ordered Ge1.5Si1.5N4 (P-6), substitutional O on the N site (next to 3 Si), sublattice concentration 1/16 / DFT (PBEsol) / cell parameter a: 7.895 Å / c-axis lattice parameter: 2.997 Å / average distance from the dopant site to its 3 nearest neighbors: 1.809 Å / volumetric strain based on volume per atom: 1.697 %
Al3AsSb2 (P3m1), substitutional Si on the Sb site (site 4 of 4), 6.25% Si substitution / DFT (PBEsol) / cell parameter a: 4.210 Å / c-axis lattice parameter: 20.94 Å / average distance from the dopant site to its 4 nearest neighbors: 2.438 Å / volumetric strain based on volume per atom: -1.226 %
lithium trichlorostannate (R3c) / DFT (PBE) / cell parameter a: 7.010 Å / c-axis lattice parameter: 18.45 Å
rock salt lithium hydride / DFT (PBEsol) / cell parameter a: 4.002 Å / ρ: 0.824 g/cm³ / average nearest-neighbor distance: 2.001 Å / average distance from Li to its 6 nearest neighbors: 2.001 Å; vs measured: a = 4.083 Å (rock-salt, 298 K, natural lithium, x-ray diffraction), density 0.78 g/cm³ (288 to 293 K)
CaCl2-type germanium(IV) oxide, -1% biaxial strain in the (100) plane / DFT (PBEsol) / cell parameter a: 4.386 Å / b-axis lattice constant: 4.501 Å / c-axis lattice parameter: 2.857 Å
Hf3S4Se2, Zr substituting for Hf (next to 5 S and 1 Se) in a sheet, 1 in 9 / DFT (PBEsol) / cell parameter a: 3.645 Å / b-axis lattice constant: 18.92 Å / z_max − z_min of the atomic positions: 3.228 Å / average distance from the dopant site to its 6 nearest neighbors: 2.572 Å / relative change in area per atom: 0.215 %
Zr3TiN4 (Pm-3m) / DFT (PBE) / cell parameter a: 4.529 Å
ordered PdGe0.5Si0.5 (Pmn2_1) / DFT (PBEsol) / cell parameter a: 3.459 Å / b-axis lattice constant: 5.703 Å / c-axis lattice parameter: 6.158 Å / ρ: 8.573 g/cm³ / average nearest-neighbor distance: 2.463 Å / minimum interatomic distance: 2.424 Å
ordered Hf0.5Ti0.5H2 (R-3m), substitutional Zr on the Hf site, 14.3% Zr substitution / DFT (PBE) / cell parameter a: 3.301 Å / c-axis lattice parameter: 15.41 Å / average distance from the dopant site to its 8 nearest neighbors: 2.042 Å / volumetric strain based on volume per atom: 0.426 %
InGa3Al2N6 (P3m1), substitutional C on the N site (site 5 of 6), sublattice concentration 1/18 / DFT (PBE) / cell parameter a: 3.237 Å / c-axis lattice parameter: 16.01 Å / average distance from the dopant site to its 4 nearest neighbors: 2.074 Å / volumetric strain based on volume per atom: 0.385 %
Ti3WAl8 (Amm2), substitutional vanadium on the Ti site (site 2 of 3), sublattice concentration 1/9 / DFT (PBEsol) / cell parameter a: 7.850 Å / b-axis lattice constant: 3.878 Å / c-axis lattice parameter: 12.00 Å / average distance from the dopant site to its 12 nearest neighbors: 2.778 Å / volumetric strain based on volume per atom: -0.710 %
ordered RuCl1.5Br1.5 (Amm2) / rev-vdW-DF2 / cell parameter a: 5.719 Å / b-axis lattice constant: 10.80 Å / c-axis lattice parameter: 6.251 Å